Within r2SCAN+rVV10, orthorhombic BiTe2S (Cmcm) is found to have an intraband plasma frequency for b-axis polarisation of 0.68 eV, a ħω_p,c of 7.58 eV and a highest Drude plasma frequency along any direction of 7.58 eV.